Q: What does rev-vdW-DF2 give for Ni(CO)₄* → Ni(CO)₃* + CO* on H-precovered, Si-terminated NiSi₂(111) (5.2 H/nm²) (in-plane cell area 1.15 nm²)?
A: The Ni-C bond length in the transition state (breaking bond) is 2.24 Å, the imaginary frequency of the transition state (magnitude, rigid slab) is 89 cm^-1, the net QTAIM charge on the adsorbate in the transition state is -1.04 e and the ZPE correction to Ea,fwd is -0.05 eV.